Simulation summary

ordered ZnSe$_{0.4}$Te$_{0.6}$ (I$\bar{4}$m2); PBEsol; mean electron effective mass 0.08 m_e
Rb$_3$Ag$_2$AuCl$_6$ (C2/m); HSE06; mean electron effective mass 0.63 m_e
SbOCl2Br (C2/m); LDA; mean electron effective mass 1.12 m_e
LaAs$_2$O$_4$Br (P4/mmm); HLE17; mean electron effective mass 0.23 m_e
Li$_2$TeSeO$_6$F$_2$ (Cm); HSE06+D3(BJ); mean electron effective mass 0.85 m_e
BaSn$_2$O$_3$ (Imma); r2SCAN; mean electron effective mass 0.28 m_e
K$_2$NaAuO (P4/mmm); PBEsol+D3; mean electron effective mass 0.31 m_e
ordered SnSe$_{1.25}$S$_{0.75}$ (Cm); PBEsol (remark: doubtful: the gap is so narrow that the bands may be inverted); mean electron effective mass 0.32 m_e
HgHCl (P1); r2SCAN+D3(BJ); mean electron effective mass 0.64 m_e
CdN$_6$ (C2); r2SCAN; mean electron effective mass 0.79 m_e
LiCuInAlS$_4$ (I$\bar{4}$); r2SCAN+SOC; mean electron effective mass 0.29 m_e
Cu$_2$GaAlSe$_2$S$_2$ (P1); LDA; mean electron effective mass 0.13 m_e